r²SCAN+D3(BJ) gives OsO2BrCl (space group Fmm2, No. 42) a ΔEf of -0.76 eV per atom.